Calculated properties

* WPdPt (space group Cmcm): DFT (r2SCAN) D$_{calc}$ 17.93 g cm⁻³, mean nearest-neighbour (NN) spacing 2.735 Å, lattice parameter along the a axis 2.741 Å, lattice constant b 14.61 Å, c-axis length 4.488 Å, average Pt-site bond length (12 nearest neighbors) 2.773 Å
* LiBeP (space group P-6m2): DFT (r2SCAN) D$_{calc}$ 1.754 g cm⁻³, mean nearest-neighbour (NN) spacing 2.341 Å, lattice parameter along the a axis 3.595 Å, c-axis length 3.970 Å, average Li-site bond length (12 nearest neighbors) 2.872 Å [measured: LiBeP (anti-PbFCl type, P4/nmm): density = 1.98 g/cm³]
* Hg$_{2}$SnSiAs$_{4}$ (space group I$\bar{4}$): DFT (r2SCAN) D$_{calc}$ 6.703 g cm⁻³, mean nearest-neighbour (NN) spacing 2.477 Å, lattice parameter along the a axis 6.023 Å, c-axis length 11.58 Å, average Hg-site bond length (4 nearest neighbors) 2.657 Å
* Mo$_{2}$WB$_{2}$ (space group P4/mbm): DFT (r2SCAN) D$_{calc}$ 11.56 g cm⁻³, mean nearest-neighbour (NN) spacing 2.206 Å, lattice parameter along the a axis 6.023 Å, c-axis length 3.146 Å, average Mo-site bond length (6 nearest neighbors) 2.375 Å
* PdGa (space group Pm-3m): DFT (r2SCAN) D$_{calc}$ 10.03 g cm⁻³, mean nearest-neighbour (NN) spacing 2.666 Å, lattice parameter along the a axis 3.079 Å, average Pd-site bond length (8 nearest neighbors) 2.666 Å
* V$_{2}$WTa$_{2}$ (space group R$\bar{3}$m): DFT (r2SCAN) D$_{calc}$ 13.74 g cm⁻³, mean nearest-neighbour (NN) spacing 2.683 Å, lattice parameter along the a axis 4.468 Å, c-axis length 13.58 Å, average Ta-site bond length (8 nearest neighbors) 2.736 Å
* RbBiSe$_{2}$ (space group R$\bar{3}$m): DFT (r2SCAN) D$_{calc}$ 5.810 g cm⁻³, mean nearest-neighbour (NN) spacing 3.095 Å, lattice parameter along the a axis 4.316 Å, c-axis length 24.05 Å, average Bi-site bond length (6 nearest neighbors) 2.979 Å
* sodium yttrium oxide (NaYO$_{2}$) (space group R3m): hybrid DFT (HSE06) D$_{calc}$ 4.190 g cm⁻³, mean nearest-neighbour (NN) spacing 2.330 Å, lattice parameter along the a axis 3.371 Å, c-axis length 17.38 Å, average Y-site bond length (6 nearest neighbors) 2.277 Å
* AlTaSe$_{4}$ (space group P2/c): DFT-PBEsol D$_{calc}$ 6.713 g cm⁻³, mean nearest-neighbour (NN) spacing 2.493 Å, lattice parameter along the a axis 5.680 Å, lattice constant b 7.284 Å, c-axis length 6.269 Å, ∠(a, c) of the conventional cell 92.48 °
* In$_{3}$GaAl$_{2}$As$_{6}$ (space group Pmm2): DFT (r2SCAN) D$_{calc}$ 4.981 g cm⁻³, mean nearest-neighbour (NN) spacing 2.514 Å, lattice parameter along the a axis 4.158 Å, lattice constant b 12.47 Å, c-axis length 5.898 Å, average As-site bond length (4 nearest neighbors) 2.551 Å
* Zr$_{3}$RuCd$_{2}$ (space group P4/mmm): DFT (r2SCAN) D$_{calc}$ 8.215 g cm⁻³, mean nearest-neighbour (NN) spacing 2.934 Å, lattice parameter along the a axis 3.258 Å, c-axis length 11.41 Å, average first-shell bond length around the Zr site 3.089 Å
* CrFeB$_{8}$ (space group P2/m): DFT (r2SCAN) D$_{calc}$ 4.457 g cm⁻³, mean nearest-neighbour (NN) spacing 1.770 Å, lattice parameter along the a axis 4.611 Å, lattice constant b 2.939 Å, c-axis length 5.343 Å, ∠(a, c) of the conventional cell 90.25 °
* Li$_{2}$InGaSe$_{2}$Te$_{2}$ (space group C2): DFT (r2SCAN) D$_{calc}$ 4.521 g cm⁻³, mean nearest-neighbour (NN) spacing 2.543 Å, lattice parameter along the a axis 8.752 Å, lattice constant b 11.74 Å, c-axis length 6.087 Å, ∠(a, c) of the conventional cell 134.1 °
* Y$_{3}$PdHg$_{2}$ (space group P$\bar{3}$m1): DFT (r2SCAN) D$_{calc}$ 8.920 g cm⁻³, mean nearest-neighbour (NN) spacing 3.116 Å, lattice parameter along the a axis 5.128 Å, c-axis length 6.330 Å, average Hg-site bond length (14 nearest neighbors) 3.356 Å
* Nb6MoRh (space group Cmmm): DFT (r2SCAN) D$_{calc}$ 9.225 g cm⁻³, mean nearest-neighbour (NN) spacing 2.784 Å, lattice parameter along the a axis 6.482 Å, lattice constant b 9.254 Å, c-axis length 4.539 Å, average first-shell bond length around the Nb site 2.894 Å
* Zr3SiSe (space group Cmcm): DFT (r2SCAN) D$_{calc}$ 6.079 g cm⁻³, mean nearest-neighbour (NN) spacing 2.633 Å, lattice parameter along the a axis 3.668 Å, lattice constant b 12.45 Å, c-axis length 9.113 Å, average Se-site bond length (6 nearest neighbors) 2.660 Å